First-principles data

formula; space group; theory; E_form [eV/atom]
CsOCN; Ima2; DFT-r2SCAN; -1.09